Calculated properties

According to GGA-PBE, a neutral vacant S site (next to 3 Cd and 1 Zn) in CdZnS2 in P3m1 (36-atom cell, μi = μi(pure element)) has a ΔEf of 1.90 eV.

At the GGA-PBE level, a neutral N vacancy (next to 3 Si) in Ge3Si3N8 in P-6 (28-atom cell, from the pure elements) (remark: doubtful: it includes the strain energy of another functional's geometry) shows a ΔEf of 5.48 eV.

According to r²SCAN+SOC, a neutral vacant Si site (site 4 of 4) in ZrTiSi4 in Amm2 (30-atom cell, μi = μi(pure element)) (remark: doubtful: it includes the strain energy of another functional's geometry) has a ΔEf of 1.48 eV.

According to DFT-LDA, a neutral vacant O site (3-fold site) in InCu7O4 in C2/m (24-atom cell, μi = μi(pure element)) (remark: doubtful: it includes the strain energy of another functional's geometry) has a ΔEf of 2.79 eV.

At the GGA-PBE level, a neutral vacant Zr site in HfZrN2 in I4_1/amd (32-atom cell, μi = μi(pure element)) shows a ΔEf of 2.37 eV.

At the MACE-MPA-0 (machine-learned potential) level, a neutral vacant Si site in silica in P6_322 (O-rich case, periodic cell with 36 atoms) shows a ΔEf of 7.14 eV.

At the GGA-PBEsol level, a neutral In-on-Al antisite in In2AlPSb2 in P3m1 (24-atom cell, μi = μi(pure element)) shows a ΔEf of -0.03 eV.

According to PBE+D3(BJ), a neutral vacant P site (site 2 of 2) in In4P3Sb in I-42m (32-atom cell, μi = μi(pure element)) (remark: doubtful: it includes the strain energy of another functional's geometry) has a ΔEf of 2.02 eV.

According to PET-OMat-S (machine-learned potential), a neutral Ge vacancy (site 4 of 5) in Ge5SiN8 in Pm (28-atom cell, from the pure elements) has a ΔEf of 8.79 eV.

At the GGA-PBEsol level, a neutral Ga vacancy (site 2 of 2) in AlGaP2 in P3m1 (32-atom cell, from the pure elements) (remark: doubtful: it includes the strain energy of another functional's geometry) shows a ΔEf of 4.30 eV.

At the GGA-PBE level, a neutral Co-on-Al antisite in CuCoAl2 in P4/mmm (32-atom cell, μi = μi(pure element)) (remark: doubtful: it includes the strain energy of another functional's geometry) shows a ΔEf of 0.95 eV.

According to GGA-PBEsol, a neutral vacant O site (site 2 of 8) in Mg2GaAl3O8 in Cm (28-atom cell, μi = μi(pure element)) has a ΔEf of 6.85 eV.

According to SevenNet-l3i5 (machine-learned potential), a neutral vacant K site in potassium hexafluorotitanate in P-3 (27-atom cell, μi = μi(pure element)) has a ΔEf of 5.45 eV.

At the SevenNet-l3i5 (machine-learned potential) level, the neutral H interstitial in Ta2PdS6 in C2/m (27-atom cell, μi = μi(pure element)) (remark: doubtful: it includes the strain energy of another functional's geometry) shows a ΔEf of 0.28 eV.

At the GGA-PBE level, a neutral O vacancy (2-fold site) in beta-Mn2V2O7 in C2/m (33-atom cell, from the pure elements) shows a ΔEf of 3.97 eV.

According to PBE+D3(BJ), a neutral Sn vacancy (next to 3 Se and 3 Te) in Sn2S2SeTe in P3m1 (under -0.75% of biaxial strain in the (0001) plane (on the ordered crystal's own axes), 24-atom cell, from the pure elements) has a ΔEf of 1.82 eV.